First-principles data

We ran r²SCAN on Sr2Pd6GaSi in C2/m and found that its DOS at the Fermi level is 0.31 per eV per atom.
When NiCd in Fd-3m, #227 is calculated with r²SCAN, the DOS at the Fermi level is 0.60 per eV per atom.
We ran r²SCAN on FrLi3Cl4 in Cmcm, #63 and found that its Cl 3p PDOS per atom integrated over occupied states is 5.8 and its Cl 3p-band center vs. VBM (occupied states) is -1.11 eV.
We ran r2SCAN+U on BaCo4Sb2O12 in I4/m, #87 and found that its E_hull is 7 meV per atom, its calculated density is 6.29 g cm⁻³ and its formation energy per atom including spin-orbit coupling is -1.662 eV/atom.
We ran r²SCAN on Cs4SrF6 in R-3c, #167 and found that its electron effective mass m* is 0.52 m₀.
We ran r²SCAN on Er2Ni2In in Cmmm (remark: metallic, and in good metals electrons carry most of the heat) and found that its Pugh's ductility index (B/G) is 2.14, its P-wave velocity V_P is 3.87 km/s, its transverse wave speed c_T is 2.07 km/s, its average sound velocity is 2.32 km/s, its Θ_D is 256 K and its amorphous limit of the lattice thermal conductivity is 0.61 W/mK.
When W3MoTe6Se2 in P-6m2, #187 is calculated with r2SCAN+rVV10, the band gap pressure coefficient is 28.9 meV/GPa, the calculated V(dE_g/dV) is -1.02 eV, the calculated logarithmic volume derivative of the minimum direct bandgap is -1.02 eV and the K is 35.3 GPa.
We ran r²SCAN on CuPtTaO6 in P42nm and found that its E_form is -1.53 eV/atom.
When ordered Ba0.75Sr0.25Mg2 in R3m, #160 is calculated with r²SCAN, the R at λ = 450 nm is 54 %, the R at λ = 550 nm is 63 %, the R at λ = 633 nm is 74 % and the R at λ = 650 nm is 75 %.
When Sc4Ni2PtAu in R-3m, #166 is calculated with r²SCAN, the volume is 17.2 Å3/atom.
We ran HSE on Cu2Cr3NbS8 in C2, #5 and found that its calculated smallest direct gap is 0.29 eV.
We ran r²SCAN on SrCa2WO6 in R3, #146 and found that its G-modulus is 47.7 GPa, its E-modulus is 125 GPa, its Poisson ratio (ν) is 0.31, its calculated density is 5.23 g cm⁻³, its K is 108 GPa and its universal anisotropy is 0.51.